Computed values

compound & space group & system & functional & remark & result \\
\hline
RhRuCa$_{2}$O$_{6}$(1 1 0) slab & C2/m & 8.9 Å film & GGA-PBEsol & doubtful & density of states within about 0.2 eV of the Fermi level 0.504 states/eV per atom; spin polarisation near the Fermi level -0.46 %; largest spin moment on one atom 0.535 μB \\
GaIn$_{2}$P$_{2}$As(1 0 0) slab & I$\bar{4}$m2 & 4.1 Å film & HSEsol & - & computed band gap 1.93 eV \\
Pt$_{4}$HfS$_{2}$Se$_{8}$ & Cm & - & r²SCAN & - & computed band gap 0.15 eV \\
SiO2 & P6322 & Ir substituting for Si, 1 in 12 & DSH & - & computed gap between filled and empty levels 6.159 eV; net spin moment of the cell 1 μB; largest spin moment on one atom 0.728 μB \\
Al$_{4}$Ni$_{3}$Ru(1 1 0) slab & P4/mmm & 6.2 Å film & GGA-PBEsol & - & surface energy 1.93 J/m² \\
ordered Mg$_{0.125}$Zn$_{0.875}$S$_{0.125}$Se$_{0.875}$ & Cm & neutral point defect S$_{i}$, 32-atom cell, from the pure elements & rSCAN & doubtful: it includes the strain energy of another functional's geometry & formation energy 1.86 eV \\
Sn$_{3}$Pt$_{2}$MgSr$_{2}$(0 1 0) slab & Cm & 4.4 Å film & r²SCAN & - & density of states within about 0.2 eV of the Fermi level 0.559 states/eV per atom \\
InZnLaCa & F$\bar{4}$3m & - & PET-OMAD-S (machine-learned potential) & - & lowest optical phonon at the zone centre (negative if imaginary) 82.31 cm⁻¹ \\